Simulation summary

When Mo₃VS₈ in Pmm2 is calculated with rVV10, the density of states within about 0.4 eV of the Fermi level is 0.320 states/eV per atom.

When Ba₂AgAuIn in Imm2 is calculated with SCAN+rVV10, the density of states within about 0.4 eV of the Fermi level is 0.590 states/eV per atom.